DFT results

Compound; Space group; Functional; Remark; Result
HfTe₂(0001) (P-3m1) on AlAs(110) (F-43m); -; r2SCAN+rVV10 with HSE06 band edges; this method failed a lab check: a barrier's change between two metals on one substrate; "Schottky barrier Φ_n 1.07 eV; Schottky barrier Φ_p 0.909 eV"
Ba₃In₂O₆(001) (I4/mmm)/Mg₃NF₃(100) (Pm-3m) heterojunction; -; r2SCAN+rVV10 with HSE06 band edges; -; "band offset VBM(film) − VBM(substrate) 0.0317 eV; band offset CBM(film) − CBM(substrate) -3.34 eV"
Co(0001)/monolayer PdS₂ junction; -; r2SCAN+rVV10 with HSE06 band edges; "the sheet didn't stay whole; this method failed a lab check: a barrier's change between two contacts, against spectra"; "Schottky barrier Φ_n 0.707 eV; Schottky barrier Φ_p 1.53 eV"
Ti₂GaC(10-10) (P6₃/mmc)/TaB(010) (Cmcm) interface; -; r2SCAN+rVV10; -; "interface separation energy 4.63 J m⁻²; shortest distance across the interface 2.16 Å; contact potential difference Φ(film) − Φ(substrate) -0.382 eV"
CoPt(001) (P4/mmm)/AlGaAs₂(001) (P-4m2) [zincblende (100)] interface; -; r2SCAN+rVV10; this method failed a lab check: work of separation; interface separation energy 2.17 J m⁻²
Pmmn Cu3Al(001) on P63mc CdS(10-10); -; r2SCAN+rVV10; -; "shortest distance across the interface 2.32 Å; interface dipole Δ -0.0328 eV"
R3m GeTe(11-20) on P42/mmc PtS(112), fit 2; -; r2SCAN+rVV10 with HSE06 band edges; -; "band offset VBM(film) − VBM(substrate) 0.563 eV; band offset CBM(film) − CBM(substrate) -0.298 eV"
BeTe(110) (F-43m)/SnO₂(100) (P4₂/mnm) interface; -; r2SCAN+rVV10; -; "interface separation energy 1.12 J m⁻²; shortest distance across the interface 1.48 Å; interface dipole Δ -0.669 eV"
Si₃N₄(10-10) (P31c)/AlGaAs₂(112) (P-4m2) [zincblende (110)] heterojunction, coincidence cell 3; -; r2SCAN+rVV10 with HSE06 band edges; -; "band offset VBM(film) − VBM(substrate) -2.09 eV; band offset CBM(film) − CBM(substrate) 2.31 eV"
a-Al₂O₃ with a MoZr overlayer; -; DFT (r2SCAN); "a learned potential made the glass; this method failed a lab check: effective work function on HfO₂"; effective gate work function φ_m,eff 3.78 eV
Pnma BaCu2S2(100) on Pm-3m BaSnO3(100); -; r2SCAN+rVV10; -; "interface separation energy 1.54 J m⁻²; shortest distance across the interface 2.50 Å; interface dipole Δ -0.0877 eV"
junction between Ga₀.₉₃₇₅In₀.₀₆₂₅Sb and Ga₀.₅₆₂₅Al₀.₄₃₇₅Sb, pseudomorphic on AlSb(001); -; HSE06+SOC; -; "band offset CBM(second layer) − CBM(first layer) 0.448 eV; band offset VBM(first layer) − VBM(second layer) 0.211 eV; calculated band gap of the first layer 0.420 eV; calculated band gap of the second layer 1.08 eV"
Al(111) on Li-terminated γ-LiAlO2-structured LiAlO₂(101); -; r2SCAN+rVV10; -; interlayer distance at the interface 2.00 Å
Cd(0001) on scheelite-structured PbWO₄(001); -; r2SCAN+rVV10; this method failed a lab check: a work of adhesion's change between two substrates; "work of interfacial separation per unit area 0.410 J m⁻²; effective work of adhesion min(W_sep, 2γ_metal) 0.407 J m⁻²; contact angle θ 96.6 degrees"
Cu(110) (Fm-3m)/InSe(0001) (P-6m2) interface, coincidence cell 2; -; r2SCAN+rVV10; -; "shortest distance across the interface 2.37 Å; interface dipole Δ 0.215 eV"
EuIr2As2; P4/nmm; DFT (r2SCAN); -; "highest magnetic moment on any atom 6.72 μB; magnetization 0.00 T; absolute spin polarisation at the Fermi level 0.00 %; energy of the lowest non-ferromagnetic order relative to the ferromagnetic state -11 meV per magnetic atom"